Computed values

Mn₂GaAl(AsO₄)₄ in C2 / HSE06 / V/N: 15.8 A^3/atom
ScTiPt2 in I4/mmm / r2SCAN / V/N: 16.7 A^3/atom
BeSb2 in C2/c / r²SCAN+rVV10 / V/N: 25.9 A^3/atom
Li₅NbO₄ in P1 / r2SCAN / V/N: 8.9 A^3/atom